HSE06 on r²SCAN geometries gives an O atom (bonded to 3 Ga and 1 Zn; 2.97 Å from the defect) at an O vacancy (charge 0; the missing O was bonded to 2 Ga; nearest metals Ga at 1.7 Å, Ga at 1.7 Å, Zn at 2.7 Å, Ga at 2.9 Å and Zn at 3.1 Å) in amorphous In-Ga-Zn-O (In:Ga:Zn = 1:4:1) (remark: such values missed their lab check; a learned potential made the glass) a quadrupole coupling C_Q of ¹⁷O of -2.92 MHz.